Calculated properties

Within HSE06, Br substituting for S in MgZnS2 in P-4m2 (under +1.5% of biaxial strain in the (001) plane, 1 in 16) (remark: doubtful: it includes the strain energy of another functional's geometry) is found to have a ΔE_sub of 2.3 eV.
A Fe substitutional on Pt (Fe_Pt) in Cu3Au-type Ni3Pt (sublattice concentration 1/8) was studied in MACE-MPA-0 (machine-learned potential), where its ΔE_sub equals -0.1 eV.
Within HSE06, Na substituting for Cd in chalcopyrite CdSnP2 in I-42d (1 in 10) (remark: doubtful: it includes the strain energy of another functional's geometry) is found to have a ΔE_sub of 1.4 eV.
Within MACE-MPA-0 (machine-learned potential), Ag substituting for Bi in USbBi in P4/nmm (1 in 8) is found to have a ΔE_sub of 0.5 eV.
Within SG4, an Al substitutional on Mg (Al_Mg) in NiMgP in No. 129 (sublattice concentration 1/16) is found to have a ΔE_sub of 0.5 eV.
A Ni substitutional on Pd (Ni_Pd) (next to 4 Nb and 8 Pd) in Pd6NbSc in No. 123 (sublattice concentration 1/24) was studied in r²SCAN+rVV10, where its ΔE_sub equals 0.4 eV.
Within WC, a Mo substitutional on Ti (Mo_Ti) in Zn3Ti3N in No. 227 (sublattice concentration 1/12) (remark: doubtful: it includes the strain energy of another functional's geometry) is found to have a ΔE_sub of 0.9 eV.
Within SCAN+rVV10, an In substitutional on Sn (In_Sn) in SnCoTi4 in No. 124 (sublattice concentration 1/4) (remark: doubtful: it includes the strain energy of another functional's geometry) is found to have a ΔE_sub of 0.4 eV.
Sc substituting for Mo in TiMoS2Te2 in P-6m2 (1 in 4) was studied in vdW-DF-cx (remark: doubtful: it includes the strain energy of another functional's geometry), where its ΔE_sub equals -1.5 eV.
Within r2SCAN, Mg substituting for Pd in L12 PdCu3 in Pm-3m (1 in 8) is found to have a ΔE_sub of 0.1 eV.
Within r²SCAN+rVV10, Mn substituting for V (next to 1 Al, 7 Cr and 6 V) in V6Cr5Al in C2/m (1 in 12) is found to have a ΔE_sub of 0.3 eV.
In substituting for Al in RuCu3Al4 in P4/mmm (1 in 16) was studied in r²SCAN+D3(BJ)-ATM, where its ΔE_sub equals 1.3 eV.
A Hf substitutional on Y (Hf_Y) (next to 5 P and 1 Se) in Y4P3Se in No. 139 (sublattice concentration 1/16) was studied in PBEsol, where its ΔE_sub equals 1.3 eV.
Within SevenNet-0 (machine-learned potential), a Pb substitutional on Sb (Pb_Sb) in SnPt5Sb in No. 123 (sublattice concentration 1/4) is found to have a ΔE_sub of 1.0 eV.
Within PBEsol, a Cu substitutional on Ru (Cu_Ru) in PtRu3 in No. 194 (sublattice concentration 1/18) is found to have a ΔE_sub of 0.3 eV.
Within r2SCAN, a P substitutional on S (P_S) (next to 3 Bi) in BiScS3 in No. 11 (sublattice concentration 1/24) is found to have a ΔE_sub of 2.1 eV.
Within HSE06, a Pt substitutional on Cu (Pt_Cu) in stannite SnHgCu2Se4 (sublattice concentration 1/8) is found to have a ΔE_sub of 1.7 eV.
Within r²SCAN+D3(BJ), an O substitutional on N (O_N) in a sheet of HfNAt (sublattice concentration 1/8) (remark: doubtful) is found to have a ΔE_sub of -1.5 eV.
Within BLYP, a Sc substitutional on La (Sc_La) (8-fold site) in X1-lanthanum monosilicate (sublattice concentration 1/8) (remark: doubtful: it includes the strain energy of another functional's geometry) is found to have a ΔE_sub of 1.4 eV.
Bi substituting for Ir in IrGe4 in P3121 (1 in 6) was studied in r2SCAN, where its ΔE_sub equals 4.1 eV.
Within r2SCAN, a Cu substitutional on Fe (Cu_Fe) in Pd6FeW in No. 123 (sublattice concentration 1/4) is found to have a ΔE_sub of -0.6 eV.
A Pt substitutional on Ni (Pt_Ni) in Ni3Si (trinickel silicide) in No. 221 (sublattice concentration 1/24) was studied in PET-OMat-S (machine-learned potential), where its ΔE_sub equals 0.1 eV.
A Ga substitutional on Ni (Ga_Ni) in NiPdGe in No. 129 (sublattice concentration 1/8) was studied in PBEsol, where its ΔE_sub equals 1.9 eV.
A Ge substitutional on Ga (Ge_Ga) (site 1 of 2) in Ga2AgSe4 in No. 82 (sublattice concentration 1/10) was studied in HSE06 (remark: doubtful: it relaxed to a cell whose proportions differ from the given one's by over 8%), where its ΔE_sub equals -0.1 eV.
Within WC, a Sn substitutional on Zn (Sn_Zn) in ZnAu3Y4 in No. 123 (sublattice concentration 1/4) (remark: doubtful: it includes the strain energy of another functional's geometry) is found to have a ΔE_sub of -0.8 eV.
An As substitutional on P (As_P) in Cu3PSe4 (copper selenophosphate) in No. 121 (sublattice concentration 1/4) was studied in PBEsol, where its ΔE_sub equals 0.1 eV.
Within mBEEF, a Si substitutional on Ge (Si_Ge) in ZnGeO3 (zinc metagermanate) in No. 62 (sublattice concentration 1/8) (remark: doubtful: it includes the strain energy of another functional's geometry) is found to have a ΔE_sub of -2.7 eV.
A Pb substitutional on In (Pb_In) (site 2 of 2) in In3La9N2 in No. 164 (sublattice concentration 1/6) was studied in mBEEF (remark: doubtful: it includes the strain energy of another functional's geometry), where its ΔE_sub equals -0.3 eV.
Within PET-OMAD-S (machine-learned potential), a Cu substitutional on Cd (Cu_Cd) in CdSiP2 (cadmium silicon diphosphide) in No. 122 (sublattice concentration 1/8) is found to have a ΔE_sub of 0.3 eV.
Al substituting for Zn in Sr3ZnN in R-3m (1 in 7) was studied in HSE06, where its ΔE_sub equals -0.1 eV.
Within LDA, a Bi substitutional on Hf (Bi_Hf) in PtHfSi in No. 62 (sublattice concentration 1/8) (remark: doubtful: it includes the strain energy of another functional's geometry) is found to have a ΔE_sub of 4.6 eV.
V substituting for Pd in kotulskite (PdTe) in P63/mmc (1 in 16) was studied in r²SCAN+D3(BJ)-ATM, where its ΔE_sub equals -0.1 eV.